* Mn15Ni16Pd (space group Fm-3m): DFT (r2SCAN) shear modulus 78 GPa, Young's modulus 201 GPa
* Cu2VO3(AsO4) (space group Cm): r2SCAN+U shear modulus 42 GPa, Young's modulus 110 GPa
* (1 1 0)-oriented Mg2CdTeSe2 surface (space group Cmc2_1): r2SCAN+rVV10 surface energy 0.47 J/m²
* (21-30)-oriented Ca2Au6Sb surface (space group P-3m1): DFT (r2SCAN) surface energy 0.70 J/m²